First-principles data

the gas-phase abstraction CuI + SiCl3 → Cu + SiCl3I | ωB97M-V//ωB97X-D3(BJ) (remark: this method missed its lab check on activation energies) | enthalpy barrier at 298 K with respect to the free reactants on the doublet potential energy surface -29.7 kJ/mol
reaction of Ta(CH₃)₂Cl₃ with HCl to form Ta(CH₃)Cl₄ and CH₄ in the gas phase | CCSD(T)//ωB97X-D3(BJ) (remark: the same calculation in ωB97M-V missed its lab check on activation energies; its basis overbinds saddles with such heavy atoms, so the barrier is probably too low) | 298 K activation enthalpy for the singlet channel measured from the separated-reactant asymptote 28.9 kJ/mol
reaction of AlH(CH₃)Cl with H₂ to form AlH₂Cl and CH₄ in the gas phase | CCSD(T)//ωB97X-D3(BJ) (remark: the same calculation in ωB97M-V missed its lab check on activation energies) | 298 K activation enthalpy for the singlet channel measured from the separated-reactant asymptote 129.6 kJ/mol
gas-phase ligand exchange between SiF₃CH₂CH₃ and Zn(C₂H₅)₂ to form SiF₂(CH₂CH₃)₂ and Zn(C₂H₅)F | PBE0-D3(BJ)//ωB97X-D3(BJ) (remark: not checked against measurements) | 298 K activation enthalpy for the singlet channel measured from the separated-reactant asymptote 100.6 kJ/mol
the gas-phase protolysis GeH4 + CH3SH → GeH3SCH3 + H2 | PW6B95-D3(BJ)//ωB97X-D3(BJ) (remark: the same calculation in ωB97M-V missed its lab check on activation energies) | 298 K activation enthalpy for the singlet channel measured from the separated-reactant asymptote 205.2 kJ/mol
gas-phase oxidative addition CuCp + CH3OH → CuH(CH3O)Cp | CCSD(T)//ωB97X-D3(BJ) (remark: the same calculation in ωB97M-V missed its lab check on activation energies; its basis overbinds saddles with such heavy atoms, so the barrier is probably too low) | 298 K activation enthalpy for the singlet channel measured from the separated-reactant asymptote 48.7 kJ/mol
reaction of WHCl₅ with H₂ to form WH₂Cl₄ and HCl in the gas phase | CCSD(T)//ωB97X-D3(BJ) (remark: the same calculation in ωB97M-V missed its lab check on activation energies; a lower saddle may exist; its basis overbinds saddles with such heavy atoms, so the barrier is probably too low) | 298 K activation enthalpy for the singlet channel measured from the separated-reactant asymptote 88.3 kJ/mol
the gas-phase silylation Cu(P(CH3)3)(acac) + Si2H6 → Cu(P(CH3)3)(SiH3) + SiH3OC(CH3)(CHC(CH3)(O)), acac: acetylacetonate | PBE0-D3(BJ)//ωB97X-D3(BJ) (remark: not checked against measurements) | 298 K activation enthalpy for the singlet channel measured from the separated-reactant asymptote 62.5 kJ/mol
gas-phase insertion reaction of SiF₂ with Ti(CH₃)Cl₃ giving Ti(SiF₂CH₃)Cl₃ | CCSD(T)//ωB97X-D3(BJ) (remark: the same calculation in ωB97M-V missed its lab check on activation energies; its basis overbinds saddles with such heavy atoms, so the barrier is probably too low) | 298 K activation enthalpy for the singlet channel measured from the separated-reactant asymptote 13.8 kJ/mol
the gas-phase protolysis WO(OH)Cl3 + H2O → WO(OH)2Cl2 + HCl | r2SCAN-D4//ωB97X-D3(BJ) (remark: the same calculation in ωB97M-V missed its lab check on activation energies; the saddle lies below the separated products) | 298 K activation enthalpy for the singlet channel measured from the separated-reactant asymptote -14.9 kJ/mol
gas-phase protolytic release of MeCpH from (MeCp)Rh(chd) by HCOOH, leaving Rh(HCOO)(chd), MeCpH: 1-methylcyclopentadiene, chd: 1,3-cyclohexadiene | PW6B95-D3(BJ)//ωB97X-D3(BJ) (remark: the same calculation in ωB97M-V missed its lab check on activation energies) | 298 K activation enthalpy for the singlet channel measured from the separated-reactant asymptote 114.9 kJ/mol
reaction of SiCl₄ with CH₃C(O)OH to form SiCl₃OC(CH₃)(O) and HCl in the gas phase | ωB97M-V//ωB97X-D3(BJ) (remark: this method missed its lab check on activation energies; part of the path wasn't followed, so the barrier may be higher) | 298 K activation enthalpy for the singlet channel measured from the separated-reactant asymptote 56.4 kJ/mol